{"compound": "In₈Ag₃Au", "space_group": "Pm-3m, no. 221", "system": "(111) slab, film thickness 11.4 Å", "method": "DFT-r2SCAN", "remark": "doubtful", "density of states within about 0.2 eV of the Fermi level [states/eV per atom]": 0.279}
{"compound": "Al₄Mg₈Ba", "space_group": "I4/mmm, no. 139", "system": "neutral Al-on-Mg antisite (10-fold site), 52-atom simulation cell, with respect to the elemental phases", "method": "DFT-r2SCAN", "defect formation energy [eV]": -0.02}
{"compound": "AlYCO", "space_group": "R-3m, no. 166", "method": "DFT-PBEsol", "mean electron mass [electron masses]": 0.37}
{"compound": "SnSiGe2", "space_group": "P-3m1", "system": "(10-10) surface, 3.6 Å film, hydrogen-capped", "method": "r²SCAN+SOC", "calculated smallest direct gap [eV]": 1.417}